DFT results

At the HSE06 on r2SCAN geometries level, a Zn atom (bonded to 5 O; 3.98 Å from the defect) at interstitial H (charge -1; as H on metal; nearest metals Ga at 1.8 Å, Zn at 1.8 Å, Zn at 2.0 Å, Ga at 2.7 Å and In at 3.5 Å) in amorphous InGaZnO4 (cooled at 270 K/ps) (remark: such values missed their lab check; a learned potential made the glass; usually not the lowest form at this charge; the sign means little, as η is near 1) shows a quadrupole coupling C_Q of ⁶⁷Zn of -17.3 MHz.
According to HSE06 on r2SCAN geometries, a Zn atom (bonded to 4 O at 2.01 to 2.05 Å) in amorphous phase of In-Ga-Zn-O with 1:3:6 cation stoichiometry (melt-quench model no. 2, without defects) (remark: such values missed their lab check; a learned potential made the glass; the sign means little, as η is near 1) has a quadrupole coupling C_Q of ⁶⁷Zn of -15.6 MHz.
At the r²SCAN level, a Zn atom (bonded to 4 O; 3.82 Å from the defect) at interstitial H (charge -1; as H on metal; nearest metals Zn at 1.7 Å, Zn at 1.8 Å, Zn at 2.2 Å, Zn at 2.7 Å and Zn at 2.9 Å) in amorphous In-Ga-Zn oxide (In:Ga:Zn = 1:1:4) (remark: such values missed their lab check; a learned potential made the glass; usually not the lowest form at this charge; the sign means little, as η is near 1) shows a quadrupole coupling C_Q of ⁶⁷Zn of 10.6 MHz and a field-gradient asymmetry η of 1.
According to HSE06 on r2SCAN geometries, a Zn atom (bonded to 4 O; 2.29 Å from the defect) at an O vacancy holding one H (charge -1; as H on metal; the missing O was bonded to 3 In and 1 Zn; nearest metals In at 1.7 Å, In at 2.1 Å, In at 2.5 Å, In at 2.7 Å and Zn at 3.7 Å) in amorphous phase of In-Ga-Zn-O with 3:1:2 cation stoichiometry (remark: such values missed their lab check; a learned potential made the glass; it may ionize in a larger cell; metals trap two of the electrons, and in HSE06 such forms are almost never as stable as charge +1) has a quadrupole coupling C_Q of ⁶⁷Zn of -23.2 MHz.
According to HSE06 on r2SCAN geometries, a Zn atom (bonded to 4 O; 3.93 Å from the defect) at an O vacancy holding one H (charge -1; as H on metal; the missing O was bonded to 2 Ga and 1 Zn; nearest metals Ga at 1.7 Å, Zn at 1.8 Å, Ga at 2.5 Å, Zn at 3.1 Å and Zn at 3.3 Å) in amorphous Ga-Zn oxide (Ga:Zn = 1:5) (remark: such values missed their lab check; a learned potential made the glass; metals trap two of the electrons, and in HSE06 such forms are almost never as stable as charge +1) has a quadrupole coupling C_Q of ⁶⁷Zn of 27.1 MHz.
According to r²SCAN, a Zn atom (bonded to 4 O; 3.98 Å from the defect) at an O vacancy holding two H (charge +2; as one H on metal and a hydroxyl; the missing O was bonded to 1 In and 3 Zn; nearest metals Zn at 2.0 Å, Zn at 2.3 Å, Zn at 2.4 Å, In at 2.4 Å and Zn at 3.2 Å) in non-crystalline In-Zn oxide of metal composition In:Zn = 1:3 (remark: such values missed their lab check; a learned potential made the glass) has a quadrupole coupling C_Q of ⁶⁷Zn of -21.4 MHz and a field-gradient asymmetry η of 0.44.
At the LAK on r2SCAN geometries level, a Zn atom (bonded to 4 O; 2.76 Å from the defect) at an O vacancy holding one H (charge +1; as H on metal; the missing O was bonded to 2 In and 2 Zn; nearest metals Zn at 2.0 Å, In at 2.3 Å, Zn at 2.4 Å, In at 2.5 Å and Zn at 2.9 Å) in amorphous In-Ga-Zn oxide (In:Ga:Zn = 5:1:6) (remark: such values missed their lab check; a learned potential made the glass) shows a quadrupole coupling C_Q of ⁶⁷Zn of 27.0 MHz.
According to r²SCAN, a Zn atom (bonded to 4 O at 1.90 to 2.08 Å) in non-crystalline In-Zn oxide of metal composition In:Zn = 1:2 (melt-quench model no. 2, without defects) (remark: such values missed their lab check; a learned potential made the glass) has a quadrupole coupling C_Q of ⁶⁷Zn of 23.5 MHz and a field-gradient asymmetry η of 0.64.
According to r²SCAN, a Zn atom (bonded to 3 O and 1 H; to 3 O without the defect; 1.70 Å from the defect) at interstitial H (charge -1; as H on metal; nearest metals Zn at 1.6 Å, Zn at 1.7 Å, Zn at 2.7 Å, Zn at 2.8 Å and In at 2.8 Å) in non-crystalline In-Zn oxide of metal composition In:Zn = 1:5 (remark: such values missed their lab check; a learned potential made the glass; usually not the lowest form at this charge; the sign means little, as η is near 1) has a quadrupole coupling C_Q of ⁶⁷Zn of -17.7 MHz and a field-gradient asymmetry η of 0.94.
At the LAK on r2SCAN geometries level, a Zn atom (bonded to 4 O at 1.92 to 2.01 Å) in amorphous phase of In-Ga-Zn-O with 5:1:3 cation stoichiometry (melt-quench model no. 1, without defects) (remark: such values missed their lab check; a learned potential made the glass; the sign means little, as η is near 1) shows a quadrupole coupling C_Q of ⁶⁷Zn of 16.4 MHz.
According to r2SCAN with semicore states, a Zn atom (bonded to 5 O at 1.94 to 2.43 Å) in amorphous phase of In-Ga-Zn-O with 2:1:3 cation stoichiometry (melt-quench model no. 1, without defects) (remark: such values missed their lab check; a learned potential made the glass) has a quadrupole coupling C_Q of ⁶⁷Zn of -19.1 MHz.
At the r²SCAN level, a Zn atom (bonded to 4 O; to 5 O without the defect; 2.53 Å from the defect) at an O vacancy (charge +2; the missing O was bonded to 3 In and 2 Zn; nearest metals In at 2.0 Å, In at 2.4 Å, Zn at 2.5 Å, Zn at 2.7 Å and In at 2.7 Å) in non-crystalline In-Zn oxide of metal composition In:Zn = 1:1 (remark: such values missed their lab check; a learned potential made the glass) shows a quadrupole coupling C_Q of ⁶⁷Zn of 11.9 MHz and a field-gradient asymmetry η of 0.51.